DFT results

CdO [Fm-3m], Bi substituting for Cd, 1 in 16; HSE06 hybrid DFT; electronic density of states near the Fermi level (within about 0.4 eV): 0.044 states/eV per atom
CoAlF6 [R-3, #148], Si_Al defect, 1 in 4; DFT (PBEsol); electronic density of states near the Fermi level (within about 0.4 eV): 0.447 states/eV per atom; spin polarization near E_F: -99.67 %; net spin magnetic moment per cell: 15 μ_B; max. atomic spin moment m_s: 3.070 μ_B
RuPdZnGa [F-43m, #216], neutral Zn_Ga defect, 32-atom cell, from the pure elements; PET-OMat-S (machine-learned potential); ΔE_f: 0.58 eV
InGa5P6 [R3], neutral P vacancy (site 1 of 4), 24-atom cell, from the pure elements; r2SCAN meta-GGA; ΔE_f: 3.24 eV